Calculated properties

[r2SCAN] RuK2O4 [P-3m1]: net moment = 0.00 μB per atom
[r2SCAN+D4] YSBr [Pmmn]: net moment = 0.00 μB per atom